DFT results

compound, space group, system, method, remark, result
W, Im-3m, "randomly placed interstitial B atoms, 6.0 per 100 lattice sites", DFT (PBEsol), -, minimum interatomic distance r_min for B-B pairs 3.09 Å; minimum interatomic distance r_min for B-W pairs 1.98 Å; minimum interatomic distance r_min for W-W pairs 2.51 Å
amorphous InGaZnO4, -, "reaction Zn-O + HF → Zn-F + H-O of one molecule with one Zn-O bond, at one 2.05 Å bond picked for a low transition state, with the attacked Zn bonded to 4 O, and the leaving O to 2 Ga and 2 Zn at angles of 99°, 113° and 126° to the bond", r²SCAN+rVV10, this method missed its lab check on reaction energies; a learned potential made the glass; other bonds change too; the search is unsure in glasses with a metal; the molecule falls apart with no barrier, "ΔG_rxn (25 °C, each gas at 1 bar) -0.06 eV; ΔG_rxn (400 °C, each gas at 1 bar) 0.50 eV; ΔG_rxn (900 °C, each gas at 1 bar) 1.24 eV"
clean (0001) surface of ruthenium, -, "C atom (in C4H10NSi; bonded to 3 H and C) of reacted SiH3(NEt2) (split into C4H10NSi (on Ru) and 3 × H (on Ru)), adsorbate coverage of 0.99 per nm²", PBEsol ΔSCF on r²SCAN+rVV10 geometries, "not checked against measurements; other products may be lower; the hole is probably overscreened in this small cell; a charge-transfer final state, so the main line may lie higher", "core-level C 1s binding-energy shift (relative to C bonded to 3 H and C in gaseous SiH3(NEt2), after adding the adsorbate-free surface's work function) -0.30 eV"
amorphous Al2O3 between TiN(001) electrodes with 5.2 more O per nm², -, Al atom (bonded to 5 O at 1.78 to 2.09 Å; 2.1 Å from the defect's centre; 3.8 Å into the amorphous Al2O3 from the electrode's outer plane) at interstitial H (2.5 Å into the amorphous Al2O3 from the electrode's outer plane) in a stack, LAK ΔSCF on r²SCAN geometries, "atoms' shifts narrowly missed their lab check; one small model of the interface; the stack has a lower, rebuilt form; the shift's zero is unsure by a few tenths of an eV; the frozen core made Al's shifts 12% off in test molecules", Al 2p core-level shift (CLS) referenced to the average binding energy 3 to 5.5 Å from the metal in amorphous Al2O3 with the defect absent 0.30 eV
clean (100) surface of germanium with p(2×2) ordering of buckled dimers, -, "Al atom (in CH3AlCl; bonded to C and Cl, and to 2 Ge of the surface) of reacted AlMe2Cl (split into CH3AlCl (on Ge) and CH3 (on Ge)), adsorbate coverage of 0.78 per nm²", r²SCAN ΔSCF on r²SCAN+rVV10 geometries, "its lab check passed, but had no case like this; its calibration, in a metal, may not carry over; other products may be lower", "Al 2p3/2 binding energy (referenced to the vacuum level of the adsorbate-free surface, calibrated to one measured line) 77.79 eV"
CCHCHCHCCHCH2CO* dissociation into CH2CHCCHCHCHC* and CO* on Rh(111), -, -, optB88-vdW//rev-vdW-DF2, not checked against measurements, "surface reaction energy ΔE, each adsorbate in its own cell -0.87 eV"
WC (tungsten monocarbide), #187, "Ag diffusing by the vacancy mechanism, substituting for W, as a complex with a vacant W site", PBEsol on r²SCAN geometries, not checked against measurements; activation energies built on it missed their lab check, "migration energy in the (001) plane 3.96 eV; upper bound on the barrier to 3D long-range migration, E_m 4.52 eV; highest transition-state energy among the impurity hops, referenced to the ground-state impurity–vacancy complex 2.71 eV"
wurtzite ZnO, P63mc, "C on O's site, charge -1, Cs symmetry, local vibrational mode: the 3rd highest of 3", HSE06 at r²SCAN's lattice, "its lab check passed, but had no case like this; may lie within the host's longitudinal optical band", vibrational frequency in the harmonic approximation 596 cm-1